Computed values

Au on Si's site with added H near the interface of SiO2 on Si0.75Ge0.25(001) strained to Si, 3.6 Å from interface 1 on the Si0.75Ge0.25 side
functional: HSE06
remark: one site in one model; one charge is only metastable; not checked against measurements
(+1/0) charge transition level above the VBM of Si0.75Ge0.25: -0.16 eV

a Ge vacancy near the interface of HfO2/SiO2 on Si0.75Ge0.25(001) strained to Si, 4.5 Å into the Si0.75Ge0.25 from interface 4, the lower (001) face of Si0.75Ge0.25 against SiO2, at a site bonded to 1 Ge + 3 Si
functional: TASK
remark: one site in one model; a nearby site is lower; a lower state of another sort isn't counted; not converged with the cell's size; the same calculation in HSE06 missed its lab check
(0/-1) charge transition level above the VBM of Si0.75Ge0.25: 0.37 eV
(-1/-2) charge transition level above the VBM of Si0.75Ge0.25: 0.49 eV